When a neutral V_{O} center (5-fold site) in rhombohedral BaO6SrTi2 (R3m) (periodic cell with 40 atoms) is calculated with GGA-PBEsol, the avg. 1NN radial relaxation around the defect (+ outward, − inward) is 0.104 Å and the maximum change in position of a host atom is 0.172 Å.
When a neutral N vacancy (site 3 of 4) in YScIn2N4 (Pmm2) (32-atom cell) is calculated with r²SCAN, the avg. 1NN radial relaxation around the defect (+ outward, − inward) is 0.041 Å and the maximum change in position of a host atom is 0.164 Å.
We ran DFT-LDA on a neutral Au_{P} center in hexagonal AsAuK5P (P6_3mc) (periodic cell with 32 atoms) and found that its avg. 1NN radial relaxation around the defect (+ outward, − inward) is 0.311 Å and its maximum change in position of a host atom is 0.311 Å.
We ran rev-vdW-DF2 on a neutral Te_{Nb} center in hexagonal NbTe4W (P-6m2) (periodic cell with 24 atoms) and found that its avg. 1NN radial relaxation around the defect (+ outward, − inward) is 0.274 Å and its maximum change in position of a host atom is 0.613 Å.
We ran GGA-PBEsol on a neutral S_{Se} center in trigonal S2SeSn3 (P-3m1) (periodic cell with 24 atoms) and found that its avg. 1NN radial relaxation around the defect (+ outward, − inward) is -0.050 Å and its maximum change in position of a host atom is 0.051 Å.
We ran GGA-PBEsol on a neutral V_{W} center in orthorhombic C3TaTiW (Imm2) (periodic cell with 30 atoms) and found that its avg. 1NN radial relaxation around the defect (+ outward, − inward) is 0.048 Å and its maximum change in position of a host atom is 0.113 Å.
When a neutral V_{O} center (site 1 of 2) in rhombohedral AlCuO6Ti2 (R3) (periodic cell with 40 atoms) is calculated with GGA-PBEsol, the avg. 1NN radial relaxation around the defect (+ outward, − inward) is -0.181 Å and the maximum change in position of a host atom is 0.857 Å.
We ran GGA-PBEsol on a neutral V_{O} center in rhombohedral CeLi8O6 (R-3) (periodic cell with 30 atoms) and found that its avg. 1NN radial relaxation around the defect (+ outward, − inward) is 0.157 Å and its maximum change in position of a host atom is 0.355 Å.